Computed values

Compound  Space group  System  Functional  Remark  Result
third transition state in the aqueous cleavage of the Si-O bond of SiF-O at a corner of the cube Si8O12, whose other corners bear H (a cluster model of SiO2) by HF  -  3 further explicit waters, etchant at 1 mol/L, associative path; at this point: Si-O breaks  ωB97M-V/SMD//B3LYP-D4  -  Wiberg index of the scissile Si–O bond to the leaving group 0.28; charge of the central Si in Knizia's intrinsic atomic orbital scheme 2.00 e; IAO atomic charge on the departing O atom -0.87 e
indium gallium oxide (amorphous, 1 In per 2 Ga)  -  O atom (neighbours Ga at 1.83 Å (which has 4 O), Ga at 1.86 Å (4 O), In at 2.17 Å (5 O); 2.64 Å from the defect) at an O vacancy (charge 0; the missing O was bonded to 2 In and 2 Ga; nearest metals Ga at 1.5 Å, In at 1.8 Å, In at 2.2 Å, Ga at 2.5 Å and Ga at 3.7 Å)  DFT-r2SCAN  not checked against measurements; a learned potential made the glass; with the core hole its sign may differ  O 1s binding energy shift in the initial-state approximation, relative to the O mean in the pristine film 0.75 eV; initial-state ΔBE(O 1s) vs. the same atom without the defect 0.57 eV
monoclinic ZrO2  P21/c  Ca–F defect pair (Ca_Zr–F_O), charge 0, spin 1/2, on the O site with 3 Zr at a mean 2.09 Å, about C1 symmetry, nucleus: Zr with 7 O at 2.05 to 2.27 Å, 3.24 Å from the atom with the most spin  DD-PBE0 on HSE06 geometries  this charge is never the stable one; the isotropic part is numerically unsure by about 3 MHz; the isotropic part lacks core polarization  ⁹¹Zr Fermi contact term A_iso 3.47 MHz
a-Al2O3 functionalized with OH at 7.2 groups/nm²  -  C atom (bonded to 3 C and Hf; one of 2 alike) of intact adsorbed Hf(MeCp)2Me(OMe), coverage 0.45 per nm²  r2SCAN ΔSCF on r2SCAN+rVV10 geometries  not checked against measurements; one small patch, and a learned potential made the glass; the surface is metastable, as it has a lower form; a bond of the surface opens  core-level C 1s binding-energy shift (relative to C bonded to 3 C and Hf in gaseous Hf(MeCp)2Me(OMe)) -0.42 eV; initial-state part of the C 1s shift (relative to C bonded to 3 C and Hf in gaseous Hf(MeCp)2Me(OMe)) 0.24 eV; final-state (screening) part of the C 1s shift (relative to C bonded to 3 C and Hf in gaseous Hf(MeCp)2Me(OMe)) -0.66 eV
interfacial diffusion of F at the Cu(111)/Ru(0001) coincidence interface  -  matched at 13:12 surface cells, rotated by 16.1°, Ru strained by -2.7% and -2.7%  DFT-PBEsol  the same calculation in r2SCAN missed its lab check; an idealized interface  [-101] diffusion activation energy, migration plus any defect formation 1.48 eV; [1-21] diffusion activation energy, migration plus any defect formation 1.48 eV; activation energy in the easiest direction minus the bulk value 0.27 eV; activation energy in the easiest direction minus the bulk value, plus the segregation energy -0.22 eV
stepped V(110) surface with a single Ta adatom at a close-packed step  -  -  transition-state theory on PBEsol  the same calculation in r2SCAN+rVV10 missed its lab check on barriers; the adatom is metastable, as it's lower once it enters or rearranges the surface; the prefactor is assumed, and may be tenfold off; only a scale, as the barrier is under 3 kT  frequency per pathway of exchange descent at the step edge at 25 °C 8.2e+10 s⁻¹; frequency per pathway of exchange descent at the step edge at 100 °C 1.5e+11 s⁻¹; frequency per pathway of exchange descent at the step edge at 250 °C 2.8e+11 s⁻¹; frequency per pathway of exchange descent at the step edge at 400 °C 4e+11 s⁻¹
H-terminated Ge(111) (one H per surface Ge atom)  -  etch step (*Ge)GeH(OH)2 → *GeH + Ge(OH)2(g) (Ge(OH)2 leaving), 1.25 nm² cell  rev-vdW-DF2//r2SCAN+rVV10  not checked against measurements  ΔE to the adsorbed products, before desorption 0.43 eV
wurtzite AlN with Be on 4.17% of the cation sites and Ti on 4.17% of the cation sites  -  stress-free, one quasi-random Al44Be2Ti2N48 cell  DFT (LDA)  -  c-axis longitudinal speed of sound under open-circuit conditions 10.63 km/s
the reaction AlH(CH3)2* → AlH(CH3)* + CH3* on Al-terminated Al3Ti(110) precovered with 10.0 Cl per nm²  -  1.4 nm² cell  harmonic transition-state theory on RPBE//rev-vdW-DF2  the surface itself rearranges; the layer rearranges into a lower form than its reference; an adsorbed state may be short-lived; the layer has a lower arrangement that the search missed; may include a further rebuilding of the surface; only an estimate, as no saddle converged  log10 kb (s⁻¹ per site, unit coverages) at 300 °C 7.5
alpha-quartz SiO2  -  Ga–S defect pair (Ga_Si–S_O), charge +2, spin 1/2, about C1 symmetry, nucleus: S with 1 O at 1.58 Å and 1 Si at 2.35 Å, part of the defect and with the most spin  DFT-HSE06  the isotropic part lacks core polarization  ³³S Fermi contact hyperfine coupling 36.2 MHz; dipolar part T of the ³³S hyperfine tensor (A∥ = A_iso + 2T) 80.1 MHz
HfB2  P6/mmm  Ta migration by the vacancy mechanism, on Hf's site, paired with a vacancy of Hf  DFT-r2SCAN  not checked against measurements; activation energies built on it missed their lab check  barrier to migration parallel to the (001) plane 7.34 eV; upper bound on the 3D migration barrier 9.07 eV; highest transition-state energy among the impurity hops, referenced to the ground-state impurity–vacancy complex 7.34 eV
VN  P-6m2  interstitial Fe diffusion  DFT-r2SCAN  -  Q_Bader(Fe), lowest-energy state 0.05 e; μ(Fe) in the lowest-energy state 0 Bohr magnetons; defect-induced volume change upon relaxation, lowest-energy state 15.2 Å3; shortest Fe–N interatomic distance in the most stable configuration 1.70 angstrom; shortest Fe–V interatomic distance in the most stable configuration 2.14 angstrom
amorphous In-Ga-Zn oxide (In:Ga:Zn = 3:1:2)  -  O atom (bonded to 4 In; 3.38 Å from the defect) at an O vacancy with one H 2.0 Å away (charge -1; as H on metal; the missing O was bonded to 3 In; the metals nearest to the vacant site are In at 1.7 Å, In at 1.7 Å, In at 2.2 Å, Ga at 3.6 Å and Ga at 3.6 Å)  DFT-r2SCAN  not checked against measurements; a learned potential made the glass; metals trap two of the electrons, and in HSE06 such forms are almost never as stable as charge +1; without the cell's charged background, about 0.2 eV higher per unit of positive charge; with the core hole its sign may differ  O 1s binding energy shift in the initial-state approximation, relative to the O mean in the pristine film 0.29 eV; initial-state ΔBE(O 1s) vs. the same atom without the defect -0.05 eV
Si3N4 (amorphous, rearranged, with NH2 and NH)  -  one impact of a neutral 50 eV Ar atom, incident at 55° from the normal, on a line that passes 1.34 Å from H 2.4 Å below the top and 1.36 Å from N 3.0 Å below the top, slab at 0 K, depths below the host's highest atom, negative above it  r2SCAN molecular dynamics  one trajectory, not a mean; a learned potential made the glass  depth of the impinging particle after 151 fs of simulation time -1.18 angstrom
layer of O atoms on the Al-terminated (110) facet of D0₂₃-type ZrAl3  -  1.47 nm² cell  RPBE//rev-vdW-DF2  not checked against measurements; the surface itself rearranges; lies above a mixture of thinner and denser layers in rev-vdW-DF2  ΔEf per adsorbate at 8.2 nm^-2 vs. O2(g), mean -3.86 eV; ΔEf per adsorbate at 12.2 nm^-2 vs. O2(g), mean -3.89 eV; ΔEf per adsorbate at 16.3 nm^-2 vs. O2(g), mean -3.91 eV
CH3C(CH)OH adsorbed on Al-terminated NiAl(100)  -  -  rev-vdW-DF2  this method missed its lab check; some starts fell apart, so it may be short-lived  E_form (ref. CH4(g), H2O(g), H2(g)) 2.03 eV
oxidation of the Si–Ge bond in SiGe (modeled as a Si(GeH3)2(OH)-GeH3 cluster) by H2O2 together with F⁻ in aqueous solution  -  3 further explicit waters, etchant at 1 mol/L, its parts already together, multistep oxidation  r2SCAN-D4/SMD//B3LYP-D4  this method missed its lab check  ΔG of the reactant complex vs. separated reactants (25 °C) 2.5 kJ mol⁻¹; Gibbs free energy difference ΔG at 25 °C of transition state 1 (Si-O formation accompanied by H transfer) with respect to the sum of the isolated reactants 53.4 kJ mol⁻¹; relative Gibbs energy of the intermediate adduct (25 °C, separated reactants taken as zero) 43.5 kJ mol⁻¹; TS2 free energy at 25 °C referenced to infinitely separated reactants (Ge-O bond making, Si-Ge and O-O bond breaking, H transfer) 36.7 kJ mol⁻¹; G(product complex) − G(separated reactants) at 25 °C -424.3 kJ mol⁻¹
•O=Hf2 center near the interface of a-HfO2 with single-layer WS2  -  1.5 Å into the amorphous HfO2 from interface 2  TASK  one site in one model; one charge is only metastable; the same calculation in HSE06 missed its lab check  trap energy above the valence band of 1L WS2, +1/0 transition -0.25 eV; trap energy above the valence band of 1L WS2, +1/-1 transition -0.24 eV; trap energy above the valence band of 1L WS2, 0/-1 transition -0.22 eV
amorphous InGaZnO4 cooled from the melt at 3 K/ps  -  Ga atom (bonded to 5 O; to 4 O without the defect; 3.65 Å from the defect) at an O vacancy with one H 3.7 Å away (charge -1; as H on metal; the missing O was bonded to 1 In, 1 Ga and 2 Zn; the metals nearest to the vacant site are Ga at 1.2 Å, Ga at 1.7 Å, Ga at 2.8 Å, Zn at 3.0 Å and In at 3.3 Å)  LAK on r2SCAN geometries  such values missed their lab check; a learned potential made the glass; it may ionize in a larger cell; metals trap two of the electrons, and in HSE06 such forms are almost never as stable as charge +1  ⁷¹Ga NMR quadrupolar coupling parameter C_Q 18.0 MHz
layered hexagonal AlN alloyed with Zn and Si (16.7% and 16.7% of the cation sublattice, respectively), flat layers imposed  -  clamped to the wurtzite phase's (0001) plane at 0% biaxial strain, one quasi-random Al32Zn8Si8N48 cell  r2SCAN+rVV10  not checked against measurements  unit-cell parameter a 3.098 angstrom; c 4.601 angstrom
amorphous InGaZnO_x (In/Ga/Zn molar ratio 2/1/1)  -  In atom (bonded to 5 O; 3.97 Å from the defect) at an O vacancy holding one H (charge -1; as H on metal; the missing O was bonded to 1 In, 2 Ga and 1 Zn; nearest metals Ga at 1.6 Å, Ga at 1.6 Å, Zn at 2.1 Å, In at 2.1 Å and In at 3.7 Å)  HSE06 on r2SCAN geometries  such values missed their lab check, which had only other elements; a learned potential made the glass; it may ionize in a larger cell; metals trap two of the electrons, and in HSE06 such forms are almost never as stable as charge +1  C_Q(¹¹⁵In) 210 MHz
TiSi2  Cmcm  interstitial H next to a vacancy of Ti  LAK + defect scattering theory  not checked against measurements; another form may be the real one  average residual resistivity per at.% over crystal directions, dilute limit 76.6 μΩ cm per at.%
CuAu-I ordered InGaAs2  P-4m2  Ir on Ga's site, an ordered alloy, in its lowest form at each charge  DFT-HSE06  not checked against measurements  change in defect formation energy at -1.5% volumetric strain under hydrostatic deformation, charge state +1, Fermi level at the VBM -16 meV; change in defect formation energy at +1.5% volumetric strain under hydrostatic deformation, charge state +1, Fermi level at the VBM 16 meV; strain-induced shift in formation energy under -2% in-plane biaxial strain on (001), q = +1, EF = E_VBM 106 meV; strain-induced shift in formation energy under +2% in-plane biaxial strain on (001), q = +1, EF = E_VBM -62 meV; E_form(ε = -1%) − E_form(ε = 0), uniaxial σ ∥ [100] in tetragonal indexing, q = +1, EF = EV, lowest-energy orientation 32 meV; E_form(ε = +1%) − E_form(ε = 0), uniaxial σ ∥ [100] in tetragonal indexing, q = +1, EF = EV, lowest-energy orientation -19 meV
CH3C adsorbed on Rh(100)  -  1.16 nm² cell  rev-vdW-DF2  -  electron work function at a surface coverage of 10.3 nm⁻² 3.15 eV; average QTAIM (Bader) charge per adsorbate at 10.3 nm⁻² -0.30 e
gas-phase protolysis Ir(acac)(CO)2 + CH3CH(CH3)OH → Ir(CH3CH(CH3)O)(CO)2 + Hacac  -  Hacac: acetylacetone (enol), acac: acetylacetonate  ωB97X-D3(BJ)  -  ΔrS(298 K, 1 bar) 32.3 J/(mol K); ΔZPE_rxn -1.9 kJ mol⁻¹
additional germanium atom in the amorphous Ru46W28N26 matrix  -  relaxed from the largest voids, mean over sites  RPBE on r2SCAN geometries  not checked against measurements; a learned potential made the glass; an estimate, as the glass settled further at some sites  E_sol (ref. bulk Ge) 0.31 eV
Al  Fm-3m  random distribution of Nb on the Al sublattice, 12.0 per 100 lattice sites  DFT-PBEsol  -  RMS atomic displacement from lattice sites 0.08 angstrom; ε_max, largest principal strain against the volume-matched perfect crystal, in any cell, ±2 pp 0.9 %
indium zinc oxide (amorphous, 5 In per 1 Zn)  -  In atom (bonded to 5 O; 3.51 Å from the defect) at interstitial H (charge -1; as H on metal; nearest metals In at 1.9 Å, In at 2.0 Å, Zn at 2.7 Å, In at 2.9 Å and In at 3.5 Å)  DFT-r2SCAN  such values missed their lab check, which had only other elements; a learned potential made the glass; usually not the lowest form at this charge; includes a lasting rearrangement of the glass; the sign means little, as η is near 1  C_Q(¹¹⁵In) -98 MHz; asymmetry parameter η of the electric field gradient tensor 0.92
thermal ALD of Pt on Pt(111) from PtF6, then HI, then H2  -  doses: 10 Pa for 2 s then 100 Pa for 10 s then 100 Pa for 10 s, with 5 s purges  a mean-field microkinetic model on rev-vdW-DF2 (worse than guessing on published processes)  this model missed its lab check; by-products leave only because the model's crowding weakens their binding; self-limited growth  net per-cycle Pt growth at 100 °C 3.2 atoms/nm²
rs-MgO (16-f.u. supercell, 12 Mg replaced with Be)  -  lowest arrangement found, stress-free, space group C2/m, pseudocubic axes a ≤ b ≤ c  PBEsol on r2SCAN+rVV10 geometries  not checked against measurements; the rock-salt cell is probably only metastable; the structure is a saddle, not a minimum  average Born effective charge of Be along the a axis 2.15 e; bb component of the Born effective charge tensor averaged over Be sites 2.15 e; average Born effective charge of Be along the c axis 1.98 e; average Born effective charge of Mg along the a axis 2.00 e; bb component of the Born effective charge tensor averaged over Mg sites 2.00 e; average Born effective charge of Mg along the c axis 2.02 e
initially bare GaAs(110), then modified (added Cl: 8.9 per nm²)  -  recoil ejection of GaCl3 from the surface, kick along the outward normal to the group GaCl3 as a whole, which has 1 Ga-Cl bond to the surface and whose Ga lies 1.78 Å below the highest atom, 1.35 nm² cell at 0 K  HSE06 on r2SCAN geometries  not checked against measurements  energy cost of removing a neutral GaCl3 group with both fragment and surface held rigid 0.70 eV
β-Ga2O3  -  Au-for-Ga substitution, on the Ga site with 6 O neighbours at a mean 2.00 Å, net spin 0 μB at charge 0 and 1 μB at charge -1  DD-r2SCAN  such values missed their lab check  Franck–Condon energy EFC in final charge state 0, from the ground-state geometry of initial charge state -1 1.41 eV; dimensionless Huang–Rhys coupling constant S for the defect relaxing in charge state 0 from its charge -1 geometry 30; 1D effective phonon energy ħΩ, charge 0, 0/-1 CCD 42 meV; Franck–Condon energy EFC in final charge state -1, from the ground-state geometry of initial charge state 0 1.48 eV; dimensionless Huang–Rhys coupling constant S for the defect relaxing in charge state -1 from its charge 0 geometry 36; 1D effective phonon energy ħΩ, charge -1, 0/-1 CCD 36 meV